Simulation summary

r2SCAN gives an O atom (bonded to 3 In and 1 Ga; 2.72 Å from the defect) at an O vacancy holding one H (charge -1; as H on metal; the missing O was bonded to 1 In, 1 Ga and 2 Zn; nearest metals Ga at 1.2 Å, Ga at 1.7 Å, Ga at 2.8 Å, Zn at 3.0 Å and In at 3.3 Å) in amorphous InGaZnO4 generated with a cooling rate of 3 K/ps (remark: not checked against measurements; a learned potential made the glass; it may ionize in a larger cell; metals trap two of the electrons, and in HSE06 such forms are almost never as stable as charge +1; without the cell's charged background, about 0.2 eV higher per unit of positive charge; with the core hole its sign may differ) an initial-state chemical shift of the O 1s binding energy from its mean in the defect-free film of 0.31 eV and an initial-state O 1s core-level binding energy shift relative to the same atom in the defect-free structure of 0.10 eV.